Simulation summary

When a F$_\text{N}$-F$_\text{N}$ pair in wurtzite gallium nitride (charge-state-specific ground-state geometry) is calculated with r2SCAN (remark: the pair may not be bound; not checked against measurements), the relaxation volume (charge +4, Fermi level at the valence band top) is 16.7 Å³, the relaxation volume (charge +4, Fermi level at the conduction band bottom) is 39.6 Å³, the slope of the formation energy with tensile biaxial strain in the (001) plane (charge +4, Fermi level at the valence band top) is -457 meV/%, the slope of the formation energy with tensile strain under uniaxial stress along [100] (charge +4, Fermi level at the valence band top, minimum over orientations) is -165 meV/% and the slope of the formation energy with tensile strain under uniaxial stress along [100] (charge +4, Fermi level at the valence band top, maximum over orientations) is -149 meV/%. We ran r2SCAN on a F$_\text{i}$-F$_\text{i}$ pair in diamond cubic silicon (space group Fd-3m, no. 227) (charge-state-specific ground-state geometry) and found that its relaxation volume (charge 0) is 14.7 Å³, its slope of the formation energy with tensile biaxial strain in the (001) plane (charge 0, minimum over orientations) is -240 meV/%, its slope of the formation energy with tensile biaxial strain in the (001) plane (charge 0, maximum over orientations) is -49 meV/%, its slope of the formation energy with tensile strain under uniaxial stress along [110] (charge 0, minimum over orientations) is -229 meV/% and its slope of the formation energy with tensile strain under uniaxial stress along [110] (charge 0, maximum over orientations) is 5 meV/%. When a C$_\text{i}$ center in BN (boron nitride) (space group F-43m, no. 216) (in the lowest-lying minimum on its diffusion path) is calculated with HSE06 (remark: a rival form or path lies close; not checked against measurements), the relaxation volume (charge 0) is 11.3 Å³. We ran r2SCAN on a N$_\text{C}$-P$_\text{Si}$ pair in 4H-silicon carbide (charge-state-specific ground-state geometry) (remark: the pair may not be bound; not checked against measurements) and found that its relaxation volume (charge +2, Fermi level at the valence band top) is -4.5 Å³, its relaxation volume (charge +2, Fermi level at the conduction band bottom) is -3.8 Å³, its slope of the formation energy with tensile biaxial strain in the (001) plane (charge +2, Fermi level at the valence band top) is 42 meV/%, its slope of the formation energy with tensile strain under uniaxial stress along [100] (charge +2, Fermi level at the valence band top, minimum over orientations) is 16 meV/% and its slope of the formation energy with tensile strain under uniaxial stress along [100] (charge +2, Fermi level at the valence band top, maximum over orientations) is 17 meV/%. When Si vacancy in TiSi (space group Pnma) is calculated with r2SCAN, the relaxation volume (192-site supercell) is -3.6 Å³ and the distance from the vacant site to the nearest Si atom is 2.25 Å. When a W$_\text{i}$ center in HfSiO$_{4}$ (hafnium silicate) (space group I4$_{1}$/amd, no. 141) (in the lowest-lying minimum on its diffusion path) is calculated with PBEsol (remark: not checked against measurements), the relaxation volume (charge +2, Fermi level at the valence band top) is 12.5 Å³ and the relaxation volume (charge +2, Fermi level at the conduction band bottom) is 19.8 Å³. When a Li$_\text{Zn}$-Sn$_\text{In}$ pair in InGaZnO$_{4}$ (IGZO) (space group P2/m, no. 10) (chemically ordered cations, lowest-energy relaxed structure in each charge state) is calculated with HSE06 (remark: the pair may not be bound; not checked against measurements), the relaxation volume (charge +1, Fermi level at the valence band top) is -0.6 Å³ and the relaxation volume (charge +1, Fermi level at the conduction band bottom) is 3.1 Å³. When a Cl$_\text{i}$ center in diamond-cubic germanium (space group Fd-3m, no. 227) (in the lowest-lying minimum on its diffusion path) is calculated with HSE06 (remark: a rival form or path lies close; the same calculation in r2SCAN missed its lab check), the relaxation volume (charge +1, Fermi level at the valence band top) is 27.4 Å³ and the relaxation volume (charge +1, Fermi level at the conduction band bottom) is 35.5 Å³. When a Ge$_\text{i}$ center in cubic indium phosphide (space group F-43m, no. 216) (in the lowest-lying minimum on its diffusion path) is calculated with HSE06 (remark: the same calculation in r2SCAN missed its lab check), the relaxation volume (charge +2, Fermi level at the valence band top) is 24.6 Å³ and the relaxation volume (charge +2, Fermi level at the conduction band bottom) is 52.9 Å³. When Mg on Si's site next to a vacancy of O in alpha-quartz SiO2 (space group P3221) (in its lowest form at each charge) is calculated with r2SCAN (remark: not checked against measurements), the relaxation volume (charge 0) is 8.0 Å³, the slope of the formation energy with tensile biaxial strain in the (001) plane (charge 0) is -31 meV/%, the slope of the formation energy with tensile strain under uniaxial stress along [100] (charge 0, minimum over orientations) is -29 meV/% and the slope of the formation energy with tensile strain under uniaxial stress along [100] (charge 0, maximum over orientations) is -5 meV/%. We ran PBEsol on a Cu$_\text{Ti}$ center in rock salt titanium carbide (space group Fm-3m, no. 225) (remark: not checked against measurements) and found that its relaxation volume is -0.9 Å³, its slope of the formation energy with tensile biaxial strain in the (001) plane is 22 meV/% and its slope of the formation energy with tensile strain under uniaxial stress along [100] is 9 meV/%. When C on O's site next to C on O's site in monoclinic HfO2 (space group P21/c) (in its lowest form at each charge) is calculated with r2SCAN (remark: not checked against measurements), the relaxation volume (charge 0) is 8.3 Å³, the slope of the formation energy with tensile biaxial strain in the (001) plane (charge 0) is -45 meV/% and the slope of the formation energy with tensile strain under uniaxial stress along [100] (charge 0) is 17 meV/%. When Al vacancy in Zr3Al (space group Pm-3m) is calculated with r2SCAN, the relaxation volume (108-site supercell) is -2.2 Å³. When an As$_\text{Ge}$-F$_\text{O}$ pair in rutile germanium dioxide (charge-state-specific ground-state geometry) is calculated with DD-r²SCAN (remark: the pair may not be bound; not checked against measurements), the relaxation volume (charge +2, Fermi level at the valence band top) is 2.2 Å³, the relaxation volume (charge +2, Fermi level at the conduction band bottom) is 18.9 Å³, the slope of the formation energy with tensile biaxial strain in the (001) plane (charge +2, Fermi level at the valence band top) is -78 meV/% and the slope of the formation energy with tensile strain under uniaxial stress along [100] (charge +2, Fermi level at the valence band top) is -21 meV/%. When a Fe$_\text{Al}$ center in wurtzite aluminum nitride (space group P6$_{3}$mc, no. 186) (charge-state-specific ground-state geometry) is calculated with r2SCAN (remark: not checked against measurements), the relaxation volume (charge -1, Fermi level at the valence band top) is 4.6 Å³, the relaxation volume (charge -1, Fermi level at the conduction band bottom) is -2.1 Å³, the slope of the formation energy with tensile biaxial strain in the (001) plane (charge -1, Fermi level at the valence band top) is -196 meV/% and the slope of the formation energy with tensile strain under uniaxial stress along [100] (charge -1, Fermi level at the valence band top) is -70 meV/%. When a Zn$_\text{Si}$ center in zinc blende SiGe (ordered alloy, ground-state structure in each charge state) is calculated with r2SCAN (remark: not checked against measurements), the relaxation volume (charge -2, Fermi level at the valence band top) is 2.7 Å³, the relaxation volume (charge -2, Fermi level at the conduction band bottom) is 8.3 Å³, the slope of the formation energy with tensile biaxial strain in the (001) plane (charge -2, Fermi level at the valence band top) is -18 meV/% and the slope of the formation energy with tensile strain under uniaxial stress along [110] (charge -2, Fermi level at the valence band top) is -9 meV/%.